Calculated properties

* SnGeSi4O12 (No. 5): SevenNet-l3i5 (machine-learned potential) modulus of rigidity (Hill average) 28.33 GPa, Young's modulus (Voigt–Reuss–Hill average) 66.17 GPa, maximum phonon frequency at Γ (simulation cell) 1081 cm⁻¹, alloy formation enthalpy from the C2 parent compounds GeSi2O6 and SnSi2O6 4.398 meV atom⁻¹, Voigt-Reuss-Hill Poisson ratio ν_VRH 0.168, v_L (polycrystal) 4.693 km/s
* Li2ClF(110) (No. 123), 4.8 Å film: GGA-PBE (remark: doubtful: the cells may differ in a second way, such as a distortion that only some of them made, so their differences needn't come from the stated change) electron affinity 1.37 eV
* orthorhombic LaGaO3(001), 11.0 Å film: GGA-PBEsol ionisation energy 6.14 eV
* NbWO4(100) (No. 113), 4.9 Å film: GGA-PBEsol electronic density of states near the Fermi level (within about 0.2 eV) 0.454 states/eV per atom
* C54 TiGe2(010), 10.8 Å film: GGA-PBE γ_surf 1.29 J/m2
* ZrSnS2Se2 (No. 10), P on the Se site (P(Se)), 1 in 8: DFT-LDA (remark: doubtful) electronic density of states near the Fermi level (within about 0.4 eV) 0.249 states/eV per atom
* TaWCN (No. 25): r2SCAN meta-GGA electronic density of states near the Fermi level (within about 0.4 eV) 0.081 states/eV per atom
* Sr2AuC(001) (No. 63), 12.5 Å film: GGA-PBE (remark: doubtful: it includes the strain energy of another functional's geometry) γ_surf 0.45 J/m2